formula; space group; system; method; remark; result
hydroxylated ZrO2(-111) in the monoclinic phase, with 4.5 bridging OH/nm²; -; "tetrakis(dimethylamido)zirconium adsorbed on a full inhibitor layer of (dimethylamino)trimethylsilane (bound by SiMe3(NMe2) + H* → SiC3H9* + C2H7N; 3.0 per nm²), less one molecule per cell,, slab cell with a surface area of 1.33 nm²"; rev-vdW-DF2//r²SCAN+rVV10; "not checked against measurements; includes a rearrangement of the surface"; molecular E_ads, negative for exothermic adsorption -0.73 eV
InGaZnO4 in the amorphous phase; -; "Ga atom (bonded to 4 O; 3.28 Å from the defect) at interstitial H (charge -1; as H on metal; nearest metals Ga at 1.6 Å, Zn at 2.9 Å, Ga at 3.2 Å, In at 3.2 Å and Ga at 3.3 Å)"; LAK on r²SCAN geometries; "such values missed their lab check; a learned potential made the glass; usually not the lowest form at this charge"; ⁷¹Ga QCC (C_Q) 22.0 MHz
anatase-type TiO2 containing 1 oxygen vacancy and 2 Ti-site Lu for every 12 formula units; -; most stable of the configurations tested, unstressed P1 structure, axes as in ideal anatase with a ≤ b, single-domain constant-strain values at 0 K; r²SCAN+rVV10 with PBEsol's Born charges and ε∞; this method missed its lab check; "orientationally averaged static dielectric constant 34.7; static relative permittivity along the a axis 48.9; total (electronic + ionic) dielectric constant along b 34.1; total (ionic + electronic) dielectric constant in the c direction 21.1"
model ruthenium native oxide, disordered RuO2 on Ru(0001), OH density 3.8 per nm²; -; reaction RuO4 → RuO3* + O*, slab cell with a surface area of 1.57 nm²; rev-vdW-DF2//r²SCAN+rVV10; "not checked against measurements; its electronic state is in doubt; one patch of a glass that a learned potential made"; E(adsorbed products) − E(separated reactants) -1.21 eV
I loss from SiF2I2* to give SiF2I* and I* on Si-terminated C49-TiSi2(021) (a axis shortest, b axis longest); -; -; harmonic transition-state theory on rev-vdW-DF2; this method missed its lab check on barriers; "log10 kf(200 °C) in s⁻¹ 11.8; log10 kf(300 °C) in s⁻¹ 12.0; log10 kf(400 °C) in s⁻¹ 12.1; log10 of the reactive sticking coefficient at 300 °C -1.6"
dissociative attachment process e + CH2SiH3 → H⁻ + SiH3CH in the gas phase; -; parent molecule: silylmethyl radical; ωB97M-V//ωB97X-D3(BJ); not checked against measurements; thermochemical threshold at 0 K 3.62 eV
one Ar atom on free-standing graphene with a divacancy whose 4 rim atoms are replaced by N; -; -; r²SCAN+rVV10; -; change in zero-point energy on going from the free gas to the transition state for passing through 0.043 eV
YZn12; I4/mmm; r2SCAN structure; LAK; -; vF (Fermi-surface average) 11.2 ×10⁵ m/s
hydrogenated a-C containing 36 atom % H (C96H54 supercell); -; one H2 molecule; transition-state theory on r²SCAN on r²SCAN+rVV10 geometries; "the same calculation in r2SCAN+rVV10 missed its lab check on average over such films; the glass is a bond-switching model; uncertain by an order of magnitude or more; a real film may be far more permeable"; "common logarithm of the infinite-dilution permeability in mol m⁻¹ s⁻¹ Pa⁻¹ at T = 25 °C (median of 5 supercells) -27.0; common logarithm of the infinite-dilution permeability in mol m⁻¹ s⁻¹ Pa⁻¹ at T = 200 °C (median of 5 supercells) -21.9; common logarithm of the infinite-dilution permeability in mol m⁻¹ s⁻¹ Pa⁻¹ at T = 400 °C (median of 5 supercells) -19.3"
intact O2 molecule in the interstitial space of amorphous In–Ga–Zn oxide (In/Ga/Zn = 3/1/1); -; site bordering a void, geometry at charge 0: spin-triplet O2, both O atoms without metal bonds; HISS; "a learned potential made the glass; not checked against measurements, and a related check on crystals missed; one site in one model"; effective correlation energy U -0.39 eV
reaction BCl3(g) + Si2H6(g) → BCl2SiH3(g) + SiH3Cl(g); -; -; CCSD(T)//ωB97X-D3(BJ); not checked against measurements; ΔrH(298 K) 1.5 kJ mol⁻¹
α-cristobalite SiO2(101) surface with 4.9 single silanol groups per nm²; -; "Cl atom (in C3H7Cl2HfO; bonded to Hf; accepting an H bond from O; one of 2 alike) of the adsorbed product of the step O-HfCl3* + iPrOH → O-HfCl2(OiPr)* + HCl (earlier: HfCl4 binds at O-H and loses Cl as HCl), at a coverage of 0.61/nm²"; r²SCAN ΔSCF on r²SCAN+rVV10 geometries; "its lab check passed, but had no case like this; the product may have lower forms"; Cl 2p3/2 binding energy (referenced to the vacuum level of the adsorbate-free surface, calibrated to one measured line) 204.76 eV
gaseous 1-ethylcyclopentadiene (EtCpH); -; "C atom (bonded to 2 H and 2 C; C-C 1.50 Å), isolated molecule"; r²SCAN+rVV10; -; C–H bond length 1.10 Å
Ga2O3 in the amorphous phase; -; "Ga atom (neighbours O at 1.87, 1.92 and 1.94 Å; nearest metal Ga at 2.88 Å; 1.91 Å from the defect) with the most spin in its sphere at an O vacancy (charge +1; the missing O was bonded to 2 Ga; nearest metals Ga at 1.7 Å, Ga at 1.9 Å, Ga at 3.0 Å, Ga at 3.5 Å and Ga at 3.6 Å)"; LAK on r²SCAN geometries; "not checked against measurements; a learned potential made the glass; the isotropic part lacks core polarization; this form is never the stable one in HSE06"; "a_iso for ⁶⁹Ga 3013 MHz; ⁶⁹Ga principal HFCC (smallest in magnitude) 2936 MHz; principal ⁶⁹Ga HFCC (middle in magnitude) 2939 MHz; ⁶⁹Ga hyperfine principal value (largest in magnitude) 3165 MHz"
gaseous Mo(CH2CHCH2)4; -; 10 Pa in 100 Pa N2; unimolecular rate theory on ωB97M(2)//PBE0-D3(BJ); "the same calculation in ωB97M-V missed its lab check on main-group rates; far from the other functionals"; "log10 of an upper bound on the summed rates of all one-step unimolecular decomposition channels in s⁻¹ at 100 °C -11.4; log10 of an upper bound on the summed rates of all one-step unimolecular decomposition channels in s⁻¹ at 200 °C -4.4; log10 of an upper bound on the summed rates of all one-step unimolecular decomposition channels in s⁻¹ at 300 °C 0.2; log10 of an upper bound on the summed rates of all one-step unimolecular decomposition channels in s⁻¹ at 400 °C 3.4; temperature giving an upper bound of 0.01 s⁻¹ on the total first-order rate constant for one-step unimolecular decomposition 245 °C"
substitutional Rh on the Ta site in amorphous Ni50Ta50; -; averaged over sites; r2SCAN; a learned potential made the glass; "Bader partial charge of rhodium -1.06 e; Rh Bader volume 17.8 Å³; Rh magnetic moment 0.0 μ_B; distance between Rh and the closest atom 2.50 Å"
a-Si2N2O with NH2, OH and NH surface densities of 1.7, 3.4 and 3.4 nm⁻²; -; "reaction O-[C3H9Si]* + HfCl4 → O-HfCl3* + [C3H9Si]Cl at a full inhibitor layer of (dimethylamino)trimethylsilane (bound by SiMe3(NMe2) + H* → SiC3H9* + C2H7N; 2.5 per nm²), less one molecule per cell,, lateral cell area 1.18 nm², under 10 Pa of gas"; transition-state theory on r²SCAN+rVV10; "not checked against measurements; its edge-sharing tetrahedra may be unusually reactive; one patch of a glass that a learned potential made; the slab has a lower form; with estimated vibrations"; "log10 of the site-normalized net reaction rate in s⁻¹ at 150 °C, with competing channels neglected -8.8; log10 of the site-normalized net reaction rate in s⁻¹ at 250 °C, with competing channels neglected -7.4; log10 of the site-normalized net reaction rate in s⁻¹ at 350 °C, with competing channels neglected -6.4"
hexagonal ruthenium metal; P6_3/mmc; Rh solute–vacancy exchange jump into a neighboring Ru site, jump vector (0.33, 0.67, 0.5) in fractional coordinates, jump length 2.64 Å; r2SCAN; not checked against measurements; migration barrier 2.30 eV
Ge substituting for one Al atom at a depth of 4.3 Å in Al/Rh-terminated RhAl(110); -; -; BEEF-vdW on rescaled rev-vdW-DF2 geometries; the same calculation in rev-vdW-DF2 missed its lab check on pure metals; E_f(Ge_Al) with respect to solid Ge and Al 1.60 eV
gas-phase dissociation IrMeF3 → IrMeF2 + F; -; -; PBE0-D3(BJ)//ωB97X-D3(BJ); "not checked against measurements; a ground state's spin is unsure"; bond dissociation energy at 0 K 2.77 eV
C6H6 adlayer on the N/Ti-terminated TiN(100) surface; -; lateral cell area: 1.34 nm²; r²SCAN+rVV10//rev-vdW-DF2; not checked against measurements; "average E_ads at 0.7 adsorbates/nm², negative for exothermic adsorption -0.79 eV; average E_ads at 1.5 adsorbates/nm², negative for exothermic adsorption -0.80 eV; average E_ads at 2.2 adsorbates/nm², negative for exothermic adsorption -0.81 eV; average E_ads at 3.0 adsorbates/nm², negative for exothermic adsorption -0.74 eV; average E_ads at 4.5 adsorbates/nm², negative for exothermic adsorption -0.58 eV"
diamond cubic Si; Fd-3m; As on Si's site next to C on Si's site, in its lowest form at each charge; r2SCAN; -; "lowest eigenvalue of the elastic dipole tensor in charge state -1, with the Fermi level at the VBM (positive for lattice expansion) -16.8 eV; second-largest principal value of the elastic dipole tensor Pij at q = -1 with the Fermi level at the valence band edge (positive sign for expansion) -16.8 eV; largest eigenvalue of the defect force-dipole tensor at charge -1, with the Fermi level at the valence band edge (positive when the defect expands the lattice) 3.9 eV"
clean (110) surface of molybdenum in comparison with amorphous TiO2 bearing 4.1 OH per square nanometer; -; "initial uptake of MoCl5 after the inhibitor butylphosphonic acid (100 Pa; a full layer wherever it stays), under 10 Pa of precursor"; transition-state theory on optB88-vdW//r²SCAN+rVV10 (no better than guessing on published processes); "r2SCAN+rVV10 missed its lab check on sticking probabilities; first steps on ideal surfaces, not a film's selectivity; one patch of a glass that a learned potential made; the limits are for a further step that takes 1 s or no time; this approach missed its lab check on selectivity"; "lower bound on log10(r_uptake on Mo(110) / r_uptake on TiO2) at 250 °C -34.9; upper bound of log_10(r_Mo(110)/r_TiO2), r = uptake rate, at 250 °C 4.0"
polar orthorhombic (Pca21) Hf0.5Zr0.5O2 with Ho on 6.25% of the cation sites and compensating vacancies on 1.56% of the O sites; -; stress-free, one quasi-random Hf15Zr15Ho2O63 cell; r2SCAN; not checked against measurements; ε∞ (mean) 4.80